compound & space group & theory & Debye temperature from elastic constants [K] \\
\hline
orthorhombic Co2 Mo1 Ni1 & Fmmm, orthorhombic & r2SCAN & 526.6 \\
monoclinic Se5 Sn6 & C2/m, monoclinic & PET-OMAD-S (machine-learned potential) & 158.8 \\
orthorhombic As2 Ga2 In1 Sb1 & Imm2, orthorhombic & PBEsol & 266.3 \\
rhombohedral Hg2 Mg1 S4 Zn1 & R3m, rhombohedral & PBEsol & 214.5 \\
Ta3V3N10 & Amm2 & MACE-MPA-0 (machine-learned potential) & 482.9 \\
rhombohedral Ag3 K1 S3 Se1 Zr1 & R3m, rhombohedral & r2SCAN & 176.3 \\
tetragonal Al1 Mg1 Pt2 & P4/mmm, tetragonal & PBEsol & 318.4 \\
tetragonal Br4 In1 K3 & I4/mmm, tetragonal & PBEsol & 155.2 \\